Calculated properties

CrO(PO4) (space group P4/n) was studied in Boltzmann equation in r²SCAN+U+rVV10 (remark: without scattering by spins), where its lattice thermal conductivity along the least conductive direction at 300 K (BTE, r2SCAN+U) equals 3.87 W/mK, its phonon thermal conductivity anisotropy factor at 300 K (most over least conductive direction, vdW-corrected r2SCAN+U) equals 4.2 and its directionally averaged κ_L at 300 K (BTE, r2SCAN+U) equals 12.10 W/mK.